Calculated properties

## Ra2CuPoO6 (space group Fm-3m), Se substituting for Po, 1 in 4
r2SCAN results
remark: doubtful
substitutional energy: 0.75 eV

## lanthanum(III) oxide (space group R-3), strontium substituting for lanthanum (Sr_La) (site 2 of 3), site fraction 1/12
PBEsol results
substitutional energy: 3.63 eV

## NpH3 (space group P-3m1), La substituting for Np, 1 in 12
PBEsol results
substitutional energy: -1.41 eV

## orthorhombic CuO2Sr, scandium substituting for strontium (Sc_Sr), site fraction 1/8
r2SCAN results
substitutional energy: -0.79 eV

## mercury zinc oxide (HgZn2O3) (space group Fdd2), gallium substituting for zinc (Ga_Zn) (site 1 of 3), site fraction 1/8
r²SCAN+D3(BJ)-ATM results
substitutional energy: -1.20 eV

## ordered Mg0.5Zn0.5O (space group Pmma), mercury substituting for zinc (Hg_Zn) (site 1 of 2), site fraction 1/8
PET-MAD-S 1.6 (machine-learned potential) results
substitutional energy: 3.88 eV

## vanadium tantalum oxide (VTaO4) (space group I-4m2), nickel substituting for vanadium (Ni_V), site fraction 1/5
r2SCAN results
substitutional energy: 3.15 eV

## Mg-Sc-Ag compound Mg4Sc3Ag (space group P4/mmm), hafnium substituting for scandium (Hf_Sc) (14-fold site), site fraction 1/12
SevenNet-0 (machine-learned potential) results
substitutional energy: 0.58 eV

## Ag-Cu-Al compound AgCuAl6 (space group Fm-3m), manganese substituting for copper (Mn_Cu), site fraction 1/4
WC results
remark: doubtful: it includes the strain energy of another functional's geometry
substitutional energy: -0.26 eV

## Pt2S2Se4Ti (space group P-3m1), phosphorus substituting for selenium (P_Se) (site 1 of 2), site fraction 1/16
PET-MAD-S 1.6 (machine-learned potential) results
remark: doubtful: it includes the strain energy of another functional's geometry
substitutional energy: 0.83 eV

## C2SeSnTi4 (space group P-6m2), molybdenum substituting for titanium (Mo_Ti) (site 1 of 2), site fraction 1/16
r²SCAN+D3(BJ)-ATM+SOC results
remark: doubtful: it includes the strain energy of another functional's geometry
substitutional energy: 2.00 eV

## Ti2PtCuAl2 (space group P-6m2), Hf substituting for Ti, 1 in 16
HSE06 results
remark: doubtful: the cells may differ in a second way, such as a distortion that only some of them made, so their differences needn't come from the stated change
substitutional energy: -0.52 eV

## IrAl3 (space group Pnma), Ge substituting for Al (site 1 of 2), 1 in 24
HSE06 results
remark: doubtful: it includes the strain energy of another functional's geometry
substitutional energy: 0.90 eV

## La3NbO7 (space group Cmcm), Ir substituting for Nb, 1 in 4
HSE06 results
substitutional energy: 8.01 eV

## PdGa5 (space group I4/mcm), Ni substituting for Pd, 1 in 4
PBEsol results
substitutional energy: 0.41 eV

## copper cadmium oxide (Cu2CdO4) (space group I41/a), indium substituting for cadmium (In_Cd), site fraction 1/4
r2SCAN results
substitutional energy: -1.61 eV

## rock-salt cadmium(II) sulfide, arsenic substituting for cadmium (As_Cd), site fraction 1/27
r²SCAN+D3(BJ) results
remark: doubtful
substitutional energy: 1.93 eV

## WC-type ruthenium monoboride, cobalt substituting for ruthenium (Co_Ru), site fraction 1/18
r2SCAN results
substitutional energy: 1.11 eV

## Pd-Au-In compound Pd3Au12In (space group P4/mmm), nickel substituting for palladium (Ni_Pd) (site 1 of 2), site fraction 1/6
MACE-MPA-0 (machine-learned potential) results
substitutional energy: 0.75 eV

## Ti6Ru5Ir (space group Immm), Hf substituting for Ti (next to 2 Ir and 6 Ru), 1 in 12
PBEsol results
remark: doubtful: it relaxed to a cell whose proportions differ from the given one's by over 8%
substitutional energy: 0.27 eV

## silver aluminum tin selenide (AgAlSnSe4) (space group Imma), antimony substituting for selenium (Sb_Se) (next to 1 Ag, 2 Al and 1 Sn), site fraction 1/16
r2SCAN results
substitutional energy: 2.04 eV

## AlCu2Se2Te (space group Cm), phosphorus substituting for tellurium (P_Te), site fraction 1/6
r2SCAN results
substitutional energy: 0.72 eV

## chalcopyrite ZnGeP2 (space group I-42d), Pt substituting for Ge, 1 in 8
PBEsol results
substitutional energy: 0.74 eV

## scandium bismuth indium oxide (ScBi2InO6) (space group R3), lead substituting for bismuth (Pb_Bi) (site 2 of 2), site fraction 1/8
r²SCAN+rVV10 results
substitutional energy: 1.09 eV